vdW-DF2 predicts that Mg3Pd2Cu (space group P4/mmm) has a volume of 16.9 Å³/atom.

DFT-r2SCAN gives Pb3CdS2Se2 (space group R-3m) a mean electron effective mass of 0.26 m_e.

MACE-MPA-0 (machine-learned potential) predicts that CoNi2Ga (space group P4/mmm) (-2% uniaxial strain along [001]) has a lowest optical phonon at the zone centre (negative if imaginary) of 151.1 cm⁻¹.

DFT-PBEsol predicts that Ta2O5 (space group Cmmm) (at 3 GPa) has a lattice constant a of 3.828 Å, a lattice constant b of 12.96 Å, a lattice constant c of 3.852 Å, a density of 7.682 g/cm³, a mean distance to the nearest neighbour of 1.928 Å and a shortest distance from O to its first shell of neighbours of 1.895 Å. Experiment gives Ta2O5 (α, orthorhombic (low)) at ambient pressure a density of 8.3 g/cm³.